r2SCAN meta-GGA run on CoTiF6 [Fm-3m, #225], -4.5% (001) biaxial strain (remark: not the ground state; doubtful: the cells may be in different spin or electronic states, so their differences needn't come from the stated change) finished: out-of-plane strain ε⊥ for the (001) orientation = 2.427 %